Calculated properties

Compound; Case; Method; Remark; Result
Si substituting for one Al atom at a depth of 4.2 Å in Al/Ni-terminated NiAl(110); -; r2SCAN+rVV10 on rescaled rev-vdW-DF2 geometries; the same calculation in rev-vdW-DF2 missed its lab check on pure metals; reaction energy ΔE for host + Si(s) → Si-substituted host + Al(s) 0.37 eV
formation of [Fe(C3H2O4)(H2O)4]⁺ from [Fe(H2O)6]³⁺ and C3H2O4²⁻ in aqueous solution with release of 2 H2O; ligand, in any protonation state: malonate; PBE0-D3(BJ)/SMD//B3LYP-D4 with 12 explicit outer waters; "the same calculation in ωB97M-V/SMD missed its lab check; the method's mean absolute error on like measurements is 2.2 log units"; log K for binding at 25 °C 14.0